hexagonal niobium phosphide (P6̄m2), (101̄0) plane strained biaxially by -2.25%, remaining dimensions unchanged
functional: WC+SOC
DOS within ~0.2 eV of E_F: 0.317 states/eV per atom
average electron speed at the Fermi level: 3.277 10⁵ m/s

hexagonal Mg₃Au (P6₃/mmc)
functional: r²SCAN+D3(BJ)
DOS within ~0.2 eV of E_F: 0.289 states/eV per atom